Calculated properties

* ZnMgCa2 [P4/mmm]: DFT-r2SCAN interband ε2 (0.5 eV) 24, interband ε2 (0.75 eV) 7.9, interband ε2 (1 eV) 3.9, interband ε2 (1.25 eV) 3.0, interband ε2 (1.5 eV) 9.6, interband ε2 (2 eV) 10
* ThAg2Na2Se4 [C2/m]: r2SCAN+rVV10 shifted to the HSE06 gap computed onset above band gap 0.35 eV, onset of direct absorption at 10 per μm 3.04 eV, direct absorption at 589 nm 0.51 per μm, efficiency of an ideal solar cell 0.5 μm thick by direct absorption 17.5 %
* La4SnCBi [Cmcm]: DFT-r2SCAN states at the Fermi level 0.51 per eV per atom
* AuYBaS3 [Cmcm]: DFT-r2SCAN mean electron effective mass 0.92 m_e